Computed values

HSE12s run on YHfP2, (11-20) film, about 8 Å thick (on the ordered crystal's own axes) finished: vacuum work function = 3.69 eV
DFT-HSE06 run on ZrTiSe2Te2, As substituting for Te (site 4 of 4) in a sheet, 1 in 12 finished: vacuum work function = 5.40 eV
DFT-HSE06 run on Cu2CdGeSe2Te2 [Fmm2] finished: N(E) within ~0.4 eV of EF = 0.011 states/eV per atom
r2SCAN+rVV10 run on WReO₆ [Amm2], isolated sheet, 2 ML finished: N(E) within ~0.2 eV of EF = 0.275 states/eV per atom
DFT-r2SCAN run on Ge4Sn2SeTe5 [Cm] finished: average volume per atom = 28.9 Å^3/atom
WC run on Zr₅Pb₃O [P6₃/mcm], neutral point defect Va_Pb, simulation box of 36 atoms finished: N(E) within ~0.4 eV of EF = 0.641 states/eV per atom
MACE-MPA-0 (machine-learned potential) run on InGaTe₃ [P2₁/c] finished: formation energy from the elements = -0.33 eV/atom
DFT-PBEsol run on Co₂PtTe₄ [I4₁/amd], point defect P_Te, 1-in-16 replacement finished: N(E) within ~0.4 eV of EF = 0.476 states/eV per atom
r2SCAN+D3(BJ) run on BaCuSb (11-20) [P6₃/mmc], 9.1-Å-thick slab finished: E_vac − E_VBM = 3.38 eV
PET-OMAD-S (machine-learned potential) run on Zr₂SnSiTe₂ [P-4m2], point defect Ta_Zr, 1-in-8 replacement finished: substitutional energy = 2.06 eV
DFT-r2SCAN run on KNOF2 [Pnma], (100) surface, 10.3 Å film finished: average nearest-neighbor distance = 1.728 angstrom, vertical distance between the film's topmost and bottommost nuclei = 10.14 angstrom, shortest interatomic contact = 1.129 angstrom
DFT-HSE06 run on Ag₃Cu₃Al [R3m], point defect Pd_Ag (site 3 of 3), 1-in-12 replacement finished: N(E) within ~0.4 eV of EF = 0.230 states/eV per atom
DFT-HSE06 run on BaYIn₂ [P4/mmm], neutral point defect Va_Ba, supercell size: 32 atoms, reference: pure elements (remark: doubtful: it includes the strain energy of another functional's geometry) finished: ΔEf = 1.82 eV
DFT-HSE06 run on Mg₂IrSi₂ (100) [P4/mbm], 9.3-Å-thick slab finished: N(E) within ~0.2 eV of EF = 0.330 states/eV per atom
rVV10 run on CaSi3 [I4/mmm], Bi substituting for Si (site 2 of 2), 1 in 48 finished: N(E) within ~0.4 eV of EF = 0.339 states/eV per atom
HSEsol run on Rb₂RuCl₅Br (100) [I4mm], 14.1-Å-thick slab (remark: doubtful) finished: computed VBM–CBM gap = 1.42 eV